rev-vdW-DF2 run on cyclic C(CH)CHCHCHCHCH adsorbed on the Mo(110) surface (remark: this method missed its lab check) finished: formation energy (reference species: CH4(g), H2(g)) = 4.81 eV
rev-vdW-DF2 run on Mo(CH3NCH2)(N(CH3)2) adsorbed on Si-terminated Mo3Si(110) (remark: this method missed its lab check) finished: ΔE_form (ref. Mo(s), CH4(g), NH3(g), H2(g)) = 2.59 eV